With HSE06, we obtain for TlCd(NO2)3 (R3, rhombohedral) an ε_inf of 3.08, a n of 1.75, a birefringence Δn of 0.001, a reflectance R (hν < Eg) of 0.075 and an electronic part of the polarisability (αel) of 15.0 Å³ per formula unit.
With r²SCAN+rVV10, we obtain for KLaSiSe4 (P21) a specific heat cv at 298 K of 0.312 kJ/(kg K).
Calculations on CsSmMnSe3 (Cmcm, orthorhombic) with r²SCAN+rVV10 yield a per-axis rms displacement of Cs atoms from equilibrium at 298 K of 0.157 angstrom, a per-axis rms displacement of Sm atoms from equilibrium at 298 K of 0.107 angstrom, a per-axis rms displacement of Mn atoms from equilibrium at 298 K of 0.115 angstrom and a per-axis rms displacement of Se atoms from equilibrium at 298 K of 0.111 angstrom.
With r2SCAN, we obtain for Mg3MnN4 (Pmn21) (remark: without LO-TO splitting) a highest optical phonon frequency at Γ of 831 1/cm.
With r2SCAN, we obtain for half-Heusler HfRhBi a specific heat cv at 298 K of 0.147 kJ/(kg K).
With r2SCAN, we obtain for defect chalcopyrite HgGa2S4 a per-axis rms displacement of Hg atoms from equilibrium at 298 K of 0.141 angstrom, a per-axis rms displacement of Ga atoms from equilibrium at 298 K of 0.104 angstrom and a per-axis rms displacement of S atoms from equilibrium at 298 K of 0.108 angstrom.
With HSE06 with spin–orbit coupling, we obtain for holes in Zn2SnGeP4 (I-4) a highest power factor normalised by the relaxation time at 300 K with a Seebeck coefficient of magnitude no less than 100 microvolts per K of 14 ×10¹⁰ W/(m K² s).
With r²SCAN+rVV10, we obtain for AsTe (C2, monoclinic) (remark: has imaginary modes) a minimum phonon frequency (negative if imaginary) of -12 1/cm and a maximum phonon wavenumber of 234 1/cm.